When CsRb3Pd2Bi2As2 (Amm2) is calculated with LDA, the formation energy referenced to the Amm2 phases of Cs2PdBiAs and Rb2PdBiAs is -7.561 meV atom⁻¹.
We ran PBEsol on Cd3In (Immm) and found that its mean atomic volume is 22 Å³/atom.
When Rb2SBr3I3 (R3m) is calculated with PET-MAD-S 1.6 (machine-learned potential), the K_0 is 12 GPa.
We ran EAM (force field) on ordered W0.4Mo0.6(100) surface (C2/m) (12.8 Å slab) and found that its surface energy γ is 2.5 J m-2.
When the (11-20) surface of Mo2C (P-3m1) (4.6 Å film) is calculated with PBE, the mean nearest-neighbor separation is 2.060 Å, the geometric slab thickness excluding atomic radii is 3.242 Å and the minimum atomic pair distance r_min is 2.028 Å.
We ran LDA on the (11-20) surface of Ge3C (P-6m2) (9.0 Å film) (remark: doubtful: it includes the strain energy of another functional's geometry) and found that its surface energy γ is 0.1 J m-2.
We ran r²SCAN+D4 on ordered In0.25Ga0.75Te0.5Se0.25S0.25 (Cm) and found that its hole conductivity effective mass (directional harmonic mean) is 0.366 m_0.
When L12 Fe3Pd(111) surface (4.3 Å slab) is calculated with PBEsol (remark: doubtful: it includes the strain energy of another functional's geometry), the surface energy γ is 2.2 J m-2.